Computed values

r²SCAN predicts that UCo2Si2 [P4/nmm] (remark: doubtful: the cell isn't fully relaxed) has a net spin moment of 0.33 μ_B/atom.
LDA gives BaCo₂Ge (barium cobalt germanide) [P6₃/mmc] (at 6 GPa) (remark: doubtful) a net spin moment of 0.15 μ_B/atom.